First-principles data

Compound  Case  Method  Remark  Interatomic distance between bonded O and Hf atoms [Å]  O–Hf(ads) bond length [Å]
monoclinic HfO2(-111) hydroxylated to 2.3 bridged and 2.3 terminal OH groups/nm²  surface O atom (bonded to Hf, and to Hf of the adsorbate; 0.1 Å above the adsorbate-free surface's top heavy atom) beside the adsorbed product of the step O-H* + O-Hf(OH)3* → (O)2Hf(OH)2* + H2O (earlier: HfCl4 binds at O-H and loses Cl as HCl, then H2O replaces the grafted group's Cl with OH, releasing HCl (three times)), coverage 0.76 per nm²  r2SCAN+rVV10  the product may have lower forms  2.04  1.89